DFT results

Within r²SCAN+rVV10, an unsupported 5-cation-layer HfO2 (110) slab cleaved from the tetragonal P42/nmc phase (symmetry-restricted bare slab, Miller indices for a 3.6 × 3.6 × 5.2 Å cell) (remark: not checked against measurements; keeps its phase only while its symmetry is held) is found to have a surface stress σs parallel to the 5.04 Å side of the cell (+ tensile, − compressive) of 4.31 N/m, a surface stress f⊥ (perpendicular to the 5.04 Å cell edge, positive for tension) of 5.65 N/m and an absolute shear surface stress along the 5.04 Å lattice vector of 6.44 N/m.
Within PBE0-D3(BJ) on r²SCAN+rVV10 geometries, the reaction Si-C + H2O → Si-OH + H-C of one molecule with one Si-C bond in hydrogenated amorphous silicon-carbon alloy (a-SiC:H) with 42 at.% H (model composition Si40C44H60) (site: one bond selected for low TS energy, length: 1.9 Å, attacked Si neighbours: 4 C, leaving C neighbours: 4 Si, angles to the bond at C: 86°, 121°, 122°) (remark: the same calculation in r2SCAN+rVV10 missed its lab check on reaction energies; the glass is a bond-switching model) is found to have a reaction energy ΔE referenced to the isolated molecule and the bare glass, negative if favorable of 0.79 eV.
Within r²SCAN+rVV10 with PBEsol's Born charges and ε∞, H-doped perovskite SrTiO3 (2 interstitial H, 1 Sr-site vacancy in 8 formula units) (lowest-energy configuration found, zero stress, space group Pm, pseudocubic axes a ≤ b ≤ c, single-domain response at 0 K and constant strain) (remark: this method missed its lab check; the cell is polar, so this may be a frozen ferroelectric's response; omits the quantum motion that keeps real SrTiO3 non-polar) is found to have a mean static relative permittivity of 109, a static relative permittivity along the a axis of 107, a b-axis static dielectric constant of 182 and a static dielectric tensor component εcc of 37.4.
Within CCSD(T) with measured sublimation enthalpies, the reaction Mo(N(CH3)2)4(g) + 8/3 NH3(g) → Mo(s) + 10/3 N2(g) + 8 CH4(g) is found to have a reaction enthalpy ΔH at T = 298 K of -6.27 eV.
Within transition-state theory on ωB97M-V//PBE0-D3(BJ), the gas-phase reaction SiI4 + HF → SiFI3 + HI (remark: not checked against measurements; the barrier from the reactants' complex may be much higher) is found to have a decadic logarithm of the rate per molecule (s⁻¹) at T = 200 °C with 100 Pa of the co-reactant of -9.6, a decadic logarithm of the rate per molecule (s⁻¹) at T = 300 °C with 100 Pa of the co-reactant of -7.2 and a decadic logarithm of the rate per molecule (s⁻¹) at T = 400 °C with 100 Pa of the co-reactant of -5.5.
Tricarbonyl(trimethylenemethane)ruthenium adsorbed on wurtzite CoO(0001) with 5.7 bridging OH per nm² (a model of native cobalt oxide) (1.40 nm² of surface per supercell) was studied in rev-vdW-DF2//r²SCAN+rVV10 (remark: not checked against measurements; this method nearly closes the oxide's gap), where its energy change on adsorption of the intact molecule (negative if bound) equals -0.44 eV.
a pair of neutral S and Sr atoms in vacuum (lowest electronic state located, positive if the negative end points away from Sr) was studied in scalar-relativistic r²SCAN, where its dipole moment at R = 1.8 Å equals 4.84 D, its dipole moment at R = 2 Å equals 7.32 D and its dipole moment at R = 2.2 Å equals 9.16 D.
Within GGA-PBEsol, the Au adatom on Al-terminated fluorite AuAl2(111) (most stable bulk-truncated termination) (remark: not checked against measurements; this ideal face wouldn't be stable in equilibrium) is found to have an E_form^eff (T = 300 °C, vs. bulk crystal at exact stoichiometry) of 0.30 eV.
Within rev-vdW-DF2//r²SCAN+rVV10, the reaction ZrBr* + F* + SiBr4(g) → ZrBr2* + SiFBr3(g) at a top Zr atom (originally bonded to 6 F) on ZrF4(-111) in the β phase (periodic surface cell, 1.80 nm² in area) (remark: not checked against measurements; a state may be metastable) is found to have a ligand-uptake reaction energy of 0.13 eV.
Si on O's site in alpha-Al2O3 [R-3c] (charge +4, Si relaxed off the site, like an interstitial beside a vacancy, no free-carrier scattering, 1e20 defects/cm³) was studied in r²SCAN + T-matrix and Boltzmann transport (remark: this method missed its lab check on dopants that give free carriers), where its average mass-only phonon-defect scattering rate at 2 THz equals 0.014 ns⁻¹, its average mass-only phonon-defect scattering rate at 3 THz equals 0.075 ns⁻¹, its average mass-only phonon-defect scattering rate at 4 THz equals 0.26 ns⁻¹, its average mass-only phonon-defect scattering rate at 6 THz equals 1.8 ns⁻¹, its average mass-only phonon-defect scattering rate at 8 THz equals 6.3 ns⁻¹ and its average mass-only phonon-defect scattering rate at 12 THz equals 22 ns⁻¹.
the I-loss channel forming RuO2⁻ in DEA to gaseous RuO2I was studied in PBE0-D3(BJ)//ωB97X-D3(BJ) (remark: not checked against measurements), where its 0 K thermochemical threshold energy equals 0.08 eV.
Within r²SCAN + Boltzmann transport with electron-phonon scattering, Li3Tl [Fm-3m] (remark: this method missed its lab check on Hall coefficients for a constant mean free path) is found to have an ordinary low-field Hall coefficient RH at 295 K (negative for electrons) of 1.89 ×10⁻¹⁰ m³/C and a phonon-limited Hall mobility μH at 295 K of 12 cm² V⁻¹ s⁻¹.
SiC [P63mc] (4H structure, (10-10)[-12-10] shear strain applied, other strain components free to relax) was studied in r2SCAN meta-GGA (remark: this method missed its lab check), where its ideal shear strength (first maximum of the true stress) equals 38.9 GPa and its ideal-strength-to-shear-modulus ratio equals 0.185.
La-substituted wurtzite GaN (33.3% cation-site substitution) (film orientation (0001), -2% biaxial strain, Ga32La16N48 simulation cell, one quasi-random structure) was studied in r2SCAN meta-GGA (remark: not checked against measurements), where its longitudinal sound velocity v33^D equals 5.81 km s⁻¹.
Within GGA-PBEsol, beryllium-doped Zn0.67Mg0.33O, rocksalt phase, doping level 8.33% of cation sites (fully relaxed, single Zn28Mg16Be4O48 SQS) (remark: not checked against measurements) is found to have an a-axis length of 4.233 Å.
An F atom (bonded to Ir of the surface; one of 3 alike) of reacted ClF3 (split into Cl (on Ir) and 3 × F (on Ir)) on Ir(111) with one fcc-bound O atom per four top-layer Ir atoms (2×2 periodicity) (adsorbate coverage of 0.98 per nm²) was studied in PBEsol ΔSCF on r²SCAN+rVV10 geometries (remark: not checked against measurements; other products may be lower), where its F 1s binding energy shift relative to the average over inequivalent F atoms bonded to Cl in gas-phase ClF3, with the adsorbate-free surface's work function added equals -5.37 eV.